Calculations on the (11-20) surface of Al2Au2BaMg [#164] (9.0 Å thin film) with mBEEF (remark: doubtful: it includes the strain energy of another functional's geometry) yield a surface energy of 0.84 J/m2.
Calculations on the (11-20) surface of AuHfZn4 [#191] (4.3 Å thin film) with HISS (remark: doubtful: it includes the strain energy of another functional's geometry) yield a surface energy of 1.21 J/m2.
With DFT (PBEsol), we obtain for the (11-20) surface of In3NiPd [#164] (8.9 Å thin film) a surface energy of 1.02 J/m2.
With HSE06 hybrid DFT, we obtain for the (010) surface of AuInPd4 [#12] (7.8 Å thin film) (remark: doubtful: it includes the strain energy of another functional's geometry) a surface energy of 1.40 J/m2.